Simulation summary

Within DFT (r2SCAN), tetragonal MgO2Zn in P4/mmm, No. 123 is found to have a cell volume per atom of 9.5 A^3/atom.